{"compound": "an O vacancy with added F near the interface of amorphous Al2O3 on amorphous SiO2", "system": "2.6 Å into the amorphous Al2O3 from interface 1", "method": "DFT (r2SCAN)", "remark": "one site in one model; a nearby site is lower; a lower state of another sort isn't counted; a lower structure may be missing; not checked against measurements", "binding energy E_b referenced to an isolated F atom, positive for a bound state, for the Fermi level at the valence band maximum of amorphous Al2O3 [eV]": 4.93}
{"compound": "nitrogen vacancy with an added fluorine atom near the interface of Al2O3 deposited on GaN(0001)", "system": "1.5 Å from the Al2O3/Ga-face GaN(0001) interface (interface 1), on the GaN side", "method": "DFT (r2SCAN)", "remark": "one site in one model; the defect moves or rebonds away from this site; includes a wider rearrangement of the stack; its depth differs with its charge; not checked against measurements", "F binding energy E_b (free-atom reference, positive if bound, E_F at the GaN CBM) [eV]": 4.30}